DFT results

CsAl3SnSb2 (Ama2) / DFT (r2SCAN) / incompressibility: 40 GPa
triclinic Br2I4NbTl (P1) / r2SCAN+rVV10 / magnetization M: 0.0 μ_B/atom
monoclinic Ga2O7Si2 (C2/m) / hybrid DFT (HSE06) / calculated minimum direct band gap: 5.74 eV / calculated Eg^SOC: 5.74 eV
monoclinic CaHgO4 (P21/c) / hybrid DFT (HSE06) / calculated Eg: 2.4 eV
rhombohedral InMo2Se4 (R-3m), spin-orbit: if heavy / anisotropic Eliashberg theory in r2SCAN / anisotropic Eliashberg Tc with the r2SCAN functional (incl. SOC correction, if any): 5.3 K
Ca2AsF3 (P2221) / DFT (r2SCAN) / mean atomic volume: 17 A^3/atom
orthorhombic Ag2CdGeS4(100) (Pna21) / DFT (r2SCAN) / VBM depth below vacuum: 6.0 eV
Fe4Co4Al5Si3 (P-43m) / DFT (r2SCAN) / magnetization M: 0.0 μ_B/atom
orthorhombic GaNbSi (Fdd2) / DFT (r2SCAN) / shear modulus μ: 108 GPa / Young's modulus: 264 GPa
PbBiTe4 (R-3m) / r2SCANh / mean atomic volume: 36 A^3/atom
trigonal AsCuPScZn(01-11) (P3m1) / DFT (r2SCAN) / E_surf: 0.6 J/m2
monoclinic C3Ti5Zr (C2/m) / DFT (r2SCAN) / magnetization M: 0.0 μ_B/atom
hexagonal CPbTa2 (P63/mmc) / DFT (r2SCAN) / calculated Eg: 0.0 eV
monoclinic Be2Ge5N8(100) (C2/m) / DFT (r2SCAN) / VBM depth below vacuum: 5.8 eV
tetragonal Cu4Ge9O20 (I41/a) / r2SCAN+U / mean atomic volume: 12 A^3/atom
monoclinic Al4Ba6O15Y2 (P2/c) / DFT (r2SCAN) / calculated density: 5.27 g cm⁻³ / E_hull (compound itself excluded from the hull): -16 meV per atom / E_coh per atom: 6.19 eV atom⁻¹; vs experimental value: Al4Ba6O15Y2 (monoclinic): density 5.281 g/cm³ (X-ray density)
2H-CuFeO2, gap: HSE06, wavelength: 589, thickness: 30 / r2SCAN+U with independent particles and HSE06's gap, where absorption reaches 1 per μm (remark: by direct transitions alone, 0.15 eV above the indirect gap) / photon energy at α = 1 × 10⁴ cm⁻¹: 1.98 eV
tetragonal As4CdSn2Zn(102) (I-4) / r2SCAN+rVV10 / E_surf: 0.8 J/m2
GaTeCl (Pbca) / HSE06+D3 / formation energy from the elements: -0.8 eV atom⁻¹
trigonal GeInSe (P-3m1) / HSE06+D3 / formation energy from the elements: -0.2 eV atom⁻¹
monoclinic Ag2O3Si (P21/c), temperature: 300 / DFT (r2SCAN) / κL along c at 300 K (r2SCAN-BTE): 1.22 W/mK
trigonal GeMg3Te (P3m1) / r2SCAN+rVV10 / formation energy from the elements: -0.5 eV atom⁻¹
chalcopyrite As2SiZn, temperature: 300, mass of: Si, mass: 65.4 / Boltzmann equation in r2SCAN+rVV10, with Si's mass set to 65.4 / relative coherence contribution to the lattice thermal conductivity at 300 K (BTE, r2SCAN, one element's mass changed): 0.88 % / four-phonon scattering fraction for heat-carrying modes at 300 K from the Boltzmann transport equation with r2SCAN and an altered atomic mass for one element: 8.4 % / mean free path Λ50 at which the normalized cumulative κ_lat reaches 0.5 (r²SCAN BTE, one element's mass modified, T = 300 K): 286.3 nm / lattice thermal conductivity along the a axis at 300 K from the Boltzmann transport equation in r2SCAN with the atomic mass of one element changed: 23.03 W/mK / b-axis lattice thermal conductivity at 300 K (BTE, r2SCAN) with the atomic mass of one element changed: 23.03 W/mK / κL along c at 300 K (r2SCAN BTE, mass of one atomic species changed): 22.48 W/mK
RbBaSb (P63/mmc) / r2SCAN, at 300 K with vibrations / V(300 K) from r2SCAN with phonon contributions: 41.49 A^3/atom
WMoO4 (Cmmm), temperature: 300 / r2SCAN+U (remark: without scattering by spins) / largest eigenvalue of κ_lat (r2SCAN+U, phonon BTE, T = 300 K): 65.77 W/mK / average lattice thermal conductivity of the isotopically pure crystal at 300 K (BTE, r2SCAN+U): 42.12 W/mK / r2SCAN+U phonon thermal conductivity in the a direction at 300 K from Boltzmann transport theory: 26.75 W/mK / b-axis κL at 300 K from the phonon BTE with r2SCAN+U: 30.24 W/mK / κL along c at 300 K (r2SCAN+U, phonon BTE): 65.77 W/mK
orthorhombic CoCsNi2O6(001) (Cmcm), no spin / r2SCAN+U / E_surf: 0.3 J/m2
orthorhombic Cu2LiO4V(110) (Pmn21) / DFT (r2SCAN) / VBM depth below vacuum: 4.3 eV
tetragonal Ga2MoO6 (P42/mnm) / AMSET without the carriers' screening of phonons (r2SCAN's bands fitted to HSE06's, with spin-orbit coupling) / μn at 900 K from AMSET: 4 cm² V⁻¹ s⁻¹ / peak n-type thermoelectric power factor S²σ at 900 K from AMSET: 2.8 μW/(cm K²) / AMSET-predicted Seebeck coefficient α at 900 K for 10¹⁹ cm⁻³ electron doping: -392 uV/K / peak n-type ZT at 900 K with an assumed lattice thermal conductivity: 0.21 / second-best-axis μn at 900 K computed with AMSET: 2 cm² V⁻¹ s⁻¹ / electron POP scattering rate at 900 K (undoped crystal): 551.9 per ps
tetragonal Be7N6Si (P-4m2) / DD-RSH-CAM / offset of the lowest direct gap above the band gap calculated with DD-RSH-CAM: 0.14 eV
orthorhombic In2MgN4Sn (Pmn21), temperature: 300, grain: 20 / r2SCAN+rVV10 / max. principal κL (300 K, BTE, r2SCAN): 48.48 W/mK / isotope-pure κph at T = 300 K, averaged over directions (BTE, r2SCAN): 48.64 W/mK / r2SCAN BTE 4ph share of heat-carrying phonon scattering at T = 300 K: 4.4 % / r2SCAN BTE mean free path Λ50 at 50% thermal conductivity accumulation at 300 K: 336.7 nm / aa component of the lattice thermal conductivity tensor at 300 K (BTE with r2SCAN force constants): 46.18 W/mK / κ_lat,b (300 K, BTE, r2SCAN): 44.82 W/mK
CoNi3 (P63/mmc), (30-31) surface / DFT (r2SCAN) / workfunction: 4.7 eV
AlB2-type B2Y(11-21) / DFT (r2SCAN) / workfunction: 2.5 eV